First-principles data

PBE gives BaPtBi (space group P2_13) a volume of 33.9 A^3/atom.